Computed values

[DFT-PBE] rhombohedral Ti3NiO6 (R3, rhombohedral): formation energy = -2.52 eV/atom
[DFT-PBEsol] Cu2Sb-type manganese aluminum germanide: net magnetization = 0.58 μB/atom; vs measured: saturation moment per atom = 0.567 μB (Cu2Sb type, spontaneous moment)
[DFT-PBEsol] (100)-oriented tetragonal In2AlAs3 surface (I-4m2, tetragonal), 6.3 Å thick: surface energy per unit area = 0.67 J/m^2
[PBE+D3] monoclinic ordered Li2CdSi0.5Ge0.5O4 (C2, monoclinic): V/N = 12.3 Å^3/atom